First-principles data

Ru3P4 (space group P-1) / r2SCAN+rVV10 / calculated density: 7.27 g/cm³ / formation energy with respect to competing phases: 62 meV per atom / cohesive energy Ec: 5.50 eV atom⁻¹ / total density of states (TDOS) at EF: 0.15 per eV per atom
gamma-LiFeO2 (space group I41/amd) / r2SCAN+U / calculated density: 4.40 g/cm³ / formation energy with respect to competing phases: -60 meV per atom; vs measured: LiFeO2 (cubic, Fm-3m): density = 4.368 g/cm³ (single crystal)
Pd7Li (space group Fm-3m, #225) / r2SCAN meta-GGA / calculated density: 10.70 g/cm³ / formation energy with respect to competing phases: -18 meV per atom / cohesive energy Ec: 3.95 eV atom⁻¹ / total density of states (TDOS) at EF: 1.12 per eV per atom
Mg3V2O5 (space group P21/m) / r2SCAN+U / calculated density: 4.39 g/cm³ / formation energy with respect to competing phases: 42 meV per atom